First-principles data

A Ga atom (bonded to 5 O; 3.99 Å from the defect) at interstitial H (charge +1; as a hydroxyl; nearest metals Ga at 2.4 Å, In at 2.6 Å, Zn at 3.2 Å, Zn at 3.4 Å and Ga at 3.8 Å) in amorphous InGaZnO4 of low density (5.24 g/cm³) was studied in LAK on r2SCAN geometries (remark: such values missed their lab check; a learned potential made the glass; the structure isn't a minimum in HSE06), where its quadrupole coupling C_Q of ⁷¹Ga equals -27.1 MHz.